BaZnS2 (Pnma) was studied in GGA-PBEsol, where its net magnetic moment equals 0.00 μB/atom.
Within r2SCAN+D3, tetragonal copper iodide is found to have a net magnetic moment of 0.00 μB/atom.